First-principles data

GGA-PBEsol gives NiAl2 (space group Fm-3m) a B<sub>0</sub> of 120 GPa. rev-vdW-DF2 predicts that Sn4SSe3 (space group Pm) has an E<sub>form</sub> of -0.50 eV per atom. GGA-PBEsol predicts that rhombohedral Ta<sub>3</sub>Nb<sub>3</sub>Pt<sub>2</sub> (space group No. 155) (superlattice period 1 + 1) has an E<sub>form</sub> of -0.43 eV per atom. BEEF-vdW gives cubic perovskite strontium metasilicate an energy at which optical absorption first reaches 10 per micrometre of 6.580 eV, a reflectance (589 nm) of 11.33 %, a refractive index at 589 nm of 2.015, a 589 nm extinction coefficient of 0.000, a refractive index at 193 nm of 2.306 and a 193 nm extinction coefficient of 0.143. In the lab, SrSiO3 (monoclinic) shows a refractive index of 1.637 (at 589 nm, larger of two listed indices). PBEsol+SOC predicts that tetragonal Ta<sub>2</sub>Si (ditantalum silicide) (space group No. 140) has a cell volume per atom of 15.8 Å³/atom. SCAN predicts that cubic PtSi<sub>2</sub> (space group No. 225) (remark: doubtful: it includes the strain energy of another functional's geometry) has an E<sub>form</sub> of -0.59 eV per atom. DFT-LDA predicts that trigonal TiNbIr<sub>2</sub>SiGe (space group No. 156) (superlattice period 1 + 1) (remark: doubtful: the cells may differ in a second way, such as a distortion that only some of them made, so their differences needn't come from the stated change) has an electronic DOS in a window of about ±0.4 eV centered on the Fermi energy of 0.472 states/eV per atom. GGA-PBEsol gives orthorhombic AgAu (space group No. 57) (superlattice period 2 + 2) (remark: doubtful: differences from other cells or methods may come from unequal k-meshes, smearings or other settings) a Hill shear modulus of 34.94 GPa and a Young's modulus (Voigt–Reuss–Hill average) of 96.92 GPa. DFT-LDA predicts that monoclinic CaBi<sub>2</sub>O<sub>4</sub> (space group No. 12) has a cell volume per atom of 16.3 Å³/atom. HSE gives monoclinic Mg<sub>2</sub>Hg<sub>4</sub>S<sub>4</sub>TeSe (space group No. 8) a mean bond length at the Hg site for 4-fold coordination of 2.622 Å. MACE-MPA-0 (machine-learned potential) gives monoclinic AgAuIn<sub>2</sub> (space group No. 14) (superlattice period 2 + 2) a cell volume per atom of 22.0 Å³/atom. r2SCAN-L gives hexagonal Y<sub>2</sub>Ag<sub>2</sub>SiGe (space group No. 187) (superlattice period 1 + 1) a theoretical bandgap of 0.00 eV. HSE predicts that monoclinic MgZn<sub>3</sub>Hg<sub>2</sub>Te<sub>2</sub>Se<sub>4</sub> (space group No. 8) has an E<sub>form</sub> of -0.66 eV per atom. r²SCAN gives monoclinic Nb<sub>2</sub>Mo<sub>5</sub>W<sub>5</sub> (space group No. 13) (superlattice period 2 + 2) an electronic DOS in a window of about ±0.4 eV centered on the Fermi energy of 0.458 states/eV per atom. mBEEF predicts that hexagonal HfTi<sub>6</sub>In (space group No. 187) has an electronic DOS in a window of about ±0.4 eV centered on the Fermi energy of 1.145 states/eV per atom. r²SCAN gives BaSrSn2N4 (space group P2221) (2 + 2 superlattice) a m<sub>e</sub>* of 0.28 m₀. PET-OMat-S (machine-learned potential) gives tetragonal Sc<sub>4</sub>Ru<sub>2</sub>LiCu (space group No. 123) (superlattice period 1 + 1) an E<sub>form</sub> of -0.39 eV per atom. GGA-PBEsol gives orthorhombic TiVB<sub>2</sub> (space group No. 38) (superlattice period 3 + 3) a cell volume per atom of 9.6 Å³/atom. AM05 predicts that Mg2Cd4AlGa (space group Amm2) (1 + 1 superlattice) has a theoretical bandgap of 0.00 eV. HSE gives L10 CoNi (space group No. 123) (superlattice period 1 + 1) a magnetic moment of 1.28 μB per atom. In the lab, CoNi (Fm-3m) shows a saturation moment per atom of 1.2 μB (extrapolated to 0 K and infinite field, magnetic induction). HSE predicts that tetragonal MgGa<sub>2</sub>Se<sub>4</sub> (magnesium gallium selenide) (space group No. 111) has a calculated density of 4.469 g/cm³, a mean NN distance of 2.451 Å, a lattice parameter along the a axis of 5.487 Å, a unit cell dimension c of 5.920 Å and a mean bond length at the Ga site for 4-fold coordination of 2.431 Å. r²SCAN gives monoclinic Sr<sub>2</sub>MgZnP<sub>2</sub>F<sub>2</sub> (space group No. 11) (superlattice period 2 + 2) an optical transition energy (median) of 5.049 eV. HSE predicts that tetragonal Ca<sub>2</sub>LuGeN (space group No. 123) has an electronic DOS in a window of about ±0.4 eV centered on the Fermi energy of 0.037 states/eV per atom. GGA-PBEsol gives monoclinic MnNiN (space group No. 10) (superlattice period 1 + 1) a mean bond length at the Mn site for 3-fold coordination of 1.869 Å and a mean bond length at the Ni site for 3-fold coordination of 1.945 Å.